First-principles data

crystal & symmetry & system & method & result \\
\hline
monoclinic Cd$_{3}$ZnO$_{4}$ & Pm, #6 & +5.4% shear strain between [001] and [010] & PET-OMAD-S (machine-learned potential) & energy relative to the unstrained cell 2.297 meV/atom; shear stress 0.962 GPa \\
delafossite AgInO$_{2}$ & R$\bar{3}$m, #166 & +2.4% uniaxial strain along [1-100] & DFT-PBEsol & energy relative to the unstrained cell 3.350 meV/atom; uniaxial stress, positive in tension 3.056 GPa \\
tetragonal BaSe$_{2}$S & P$\bar{4}$2$_{1}$m, #113 & -3% uniaxial strain along [100], other dimensions held & mBEEF & energy relative to the unstrained cell 4.193 meV/atom; uniaxial stress, positive in tension -1.433 GPa \\
rhombohedral CdAl$_{4}$P$_{4}$Te & R3m, #160 & +2% uniaxial strain along [11-20], other dimensions held & DFT-r2SCAN & energy relative to the unstrained cell 3.802 meV/atom; uniaxial stress, positive in tension 2.629 GPa \\
tetragonal HfZrIn & P4/nmm, #129 & -3.6% biaxial strain in the (110) plane & PET-OMat-S (machine-learned potential) & energy relative to the unstrained cell 44.28 meV/atom; mean in-plane stress, positive in tension -9.073 GPa \\
L12 Mn$_{3}$Pt & - & +1.2% uniaxial strain along [110] & PET-OMat-S (machine-learned potential) & energy relative to the unstrained cell 1.501 meV/atom; uniaxial stress, positive in tension 2.985 GPa \\
LiRuF6 & P312 & +2.4% biaxial strain in the (0001) plane, other dimensions held & SevenNet-l3i5+D3(BJ) (machine-learned potential) & energy relative to the unstrained cell 2.766 meV/atom; mean in-plane stress, positive in tension 1.423 GPa \\
CdO & I4/m & +2.4% uniaxial strain along [100] & PET-OMAD-S (machine-learned potential) & energy relative to the unstrained cell 1.373 meV/atom; uniaxial stress, positive in tension 1.058 GPa \\
AlSb & F-43m & +1.5% shear strain between [110] and [001] & DFT (LDA) & energy relative to the unstrained cell 0.763 meV/atom; shear stress 0.572 GPa \\
B1 MgSe & - & +1.2% uniaxial strain along [001] & PET-OMat-S (machine-learned potential) & energy relative to the unstrained cell 0.937 meV/atom; uniaxial stress, positive in tension 1.155 GPa \\
K2CaCl4 & C2/m & -1% biaxial strain in the (010) plane & DFT-PBEsol & energy relative to the unstrained cell 0.659 meV/atom; mean in-plane stress, positive in tension -0.383 GPa \\
CaTe & P63/mmc & +1.5% uniaxial strain along [1-100], other dimensions held & PET-OMat-S+D3(BJ) (machine-learned potential) & energy relative to the unstrained cell 1.428 meV/atom; uniaxial stress, positive in tension 0.948 GPa \\